First-principles data

[r2SCAN] Ti3IrN (titanium iridium nitride) (Cmcm, No. 63): atomic volume = 13.4 Å3/atom
[r²SCAN+rVV10] Y7In3N2 (yttrium indium nitride) (Cmmm, No. 65): atomic volume = 22.9 Å3/atom